Simulation summary

Q: What does DFT (PBEsol) give for Ag2Au3(100) [P4/m]?
A: The work function is 4.92 eV.

Q: What does r2SCAN meta-GGA give for ZrNiZn4(211) [Pmma] (nonmagnetic calculation)?
A: The work function is 4.25 eV.

Q: What does r2SCAN meta-GGA give for Nb3P(110) [I-4]?
A: The work function is 3.51 eV.

Q: What does r2SCAN meta-GGA give for the (010) surface of Ti3CuO [Cmcm]?
A: The work function is 3.80 eV.

Q: What does r2SCAN meta-GGA give for TiPt2(110) [Immm]?
A: The work function is 4.72 eV.

Q: What does r2SCAN meta-GGA give for Mn3Al2B2(101) [Cmmm]?
A: The work function is 4.65 eV.

Task: estimate the r²SCAN+rVV10 result for the (30-31) surface of Sr3TlN [P63/mmc].
Answer: work function 2.73 eV

Task: estimate the r2SCAN meta-GGA result for Au7ZnAl2(103) [I4/mmm].
Answer: work function 4.79 eV

Q: What does r2SCAN meta-GGA give for Fe2Co2Ge(01-18) [R-3m]?
A: The work function is 4.40 eV.

Task: estimate the r²SCAN+rVV10 result for AgCu2SbTe4(102) [I-42m].
Answer: work function 5.20 eV

Q: What does r2SCAN meta-GGA give for MnAu(110) [P4/mmm]?
A: The work function is 4.60 eV.

Q: What does DFT (PBEsol) give for the (010) surface of TiV5 [C2/m]?
A: The work function is 4.68 eV.

Task: estimate the r2SCAN meta-GGA result for Na2MnTiS4(010) [P2/m].
Answer: work function 4.50 eV

Task: estimate the r2SCAN meta-GGA result for Y2BC2(001) [I4/mmm].
Answer: work function 3.09 eV

Q: What does r2SCAN meta-GGA give for Ti3GeN2(10-12) [P63/mmc]?
A: The work function is 3.52 eV.

Task: estimate the r2SCAN meta-GGA result for HfCuGa(10-12) [P63/mmc].
Answer: work function 4.09 eV

Q: What does r2SCAN meta-GGA give for CaMgPd(100) [Pnma]?
A: The work function is 2.66 eV.

Q: What does r2SCAN meta-GGA give for CrB-type manganese monoboride(111)?
A: The work function is 4.84 eV.

Q: What does r2SCAN meta-GGA give for the (109) surface of Fe8Pt [I4/mmm]?
A: The work function is 4.87 eV.

Q: What does r2SCAN meta-GGA give for MnZnGa(10-11) [P63/mmc]?
A: The work function is 4.29 eV.

Q: What does r2SCAN meta-GGA give for Fe2Cd(331) [Fd-3m]?
A: The work function is 3.98 eV.

Q: What does r2SCAN meta-GGA give for TiV3(001) [P4/nmm]?
A: The work function is 3.35 eV.

Task: estimate the r2SCAN meta-GGA result for Pd3Ge(101) [I4/mcm].
Answer: work function 4.85 eV

Q: What does r2SCAN meta-GGA give for Mn3Pt(10-13) [P63/mmc]?
A: The work function is 4.10 eV.

Task: estimate the r2SCAN meta-GGA result for Ti5ON4(001) [Immm].
Answer: work function 2.23 eV

Q: What does r2SCAN meta-GGA give for the (331) surface of Co2FeAl [Fm-3m]?
A: The work function is 4.49 eV.

Task: estimate the DFT (PBEsol) result for A15 Ti3Ir(321).
Answer: work function 3.74 eV

Q: What does r2SCAN meta-GGA give for TaCu2(11-22) [P6/mmm]?
A: The work function is 4.38 eV.

Task: estimate the r2SCAN meta-GGA result for Ce2Rh4Pt2B(103) [I4/mmm].
Answer: work function 3.90 eV

Q: What does r2SCAN meta-GGA give for Y12Co6Te(110) [Im-3]?
A: The work function is 3.26 eV.

Q: What does r²SCAN+rVV10 give for CuAsTe(312) [Pnma]?
A: The work function is 5.14 eV.

Q: What does r2SCAN meta-GGA give for HfZn2Sn(110) [P4/mmm]?
A: The work function is 3.99 eV.